Calculated properties

Within r²SCAN+rVV10 shifted to the HSE06 gap, C10H7BrClNO (P-1, triclinic) is found to have a refractive index for 589 nm light polarised at an angle of 16° to the b-axis of 1.64, a principal refractive index at 589 nm (24° from a) of 1.95 and a principal index of refraction at λ = 589 nm with vibration direction 20° from c of 2.32.
the magnesium vanadium oxide MgV4O8 (C2, monoclinic) was studied in r²SCAN+U shifted to the HSE06 gap, where its principal index of refraction at λ = 589 nm with vibration direction 19° from c equals 2.58, its principal refractive index at 589 nm (25° from a) equals 3.12 and its b-axis refractive index at 589 nm equals 3.30.
Na3PaGe2S6 (C2/m) was studied in r²SCAN shifted to the HSE06 gap, where its RI (λ = 589 nm, ⊥ ab plane) equals 2.51, its b-axis refractive index at 589 nm equals 2.98 and its refractive index at 589 nm for light polarized along a equals 2.99.
Li2NbO2N (C2/c, monoclinic) was studied in r²SCAN shifted to the HSE06 gap, where its principal index of refraction at λ = 589 nm with vibration direction 33° from c equals 2.32, its b-axis refractive index at 589 nm equals 2.55 and its principal refractive index at 589 nm (55° from a) equals 3.43.